First-principles data

glassy InGaZnO4, Zn atom (bonded to 5 O; 3.62 Å from the defect) at an O vacancy (charge 0; the missing O was bonded to 3 In and 1 Ga; nearest metals Ga at 1.4 Å, In at 1.9 Å, In at 2.2 Å, In at 2.6 Å and Ga at 3.4 Å); DFT-r2SCAN (remark: such values missed their lab check; a learned potential made the glass); ⁶⁷Zn quadrupolar coupling constant C_Q: 25.6 MHz; EFG tensor asymmetry: 0.42